DFT results

HfZrO4 (Pc), Cu on Hf's site, polar orthorhombic phase, Hf and Zr in alternate (001) planes, charge -1, spin 1, about C1 symmetry, nucleus: Zr with 7 O at 2.04 to 2.28 Å, 3.5 Å from the atom with the most spin
functional: HSE06
remark: hardly checked against measurements for such a metal; the isotropic part is numerically unsure by about 3 MHz; the isotropic part lacks core polarization
isotropic hyperfine parameter a for zirconium-91: -3.81 MHz

monoclinic ZrO2 (P21/c, No. 14), Fe_Zr defect, charge +2, spin 3, about C1 symmetry, nucleus: Zr with 7 O at 2.04 to 2.28 Å, 3.13 Å from the atom with the most spin
functional: HSE06
remark: hardly checked against measurements for such a metal; the isotropic part is numerically unsure by about 3 MHz; the isotropic part lacks core polarization
isotropic hyperfine parameter a for zirconium-91: -2.52 MHz